{"formula": "PdAuAgCu", "sg": "P4mm", "xc": "DFT (PBEsol)", "resistivity ρ at 300 K [micro-ohm cm]": 2}
{"formula": "ordered Sn₀.₅Ge₀.₅O₂", "sg": "No. 47", "case": "+4.5% uniaxial strain along [100]", "xc": "optB86b-vdW", "calculated smallest valence-to-conduction band gap at the same k-point [eV]": 0.699}
{"formula": "magnesium monoxide", "sg": "No. 160", "xc": "DFT (PBEsol)", "lowest optical-branch frequency at the BZ center (negative for an imaginary mode) [cm^-1]": 102.2}
{"formula": "InBP₂", "sg": "No. 160", "case": "+2.4% uniaxial strain along [1-100]", "xc": "PET-OMAD-S (machine-learned potential)", "average volume per atom [A^3/atom]": 18}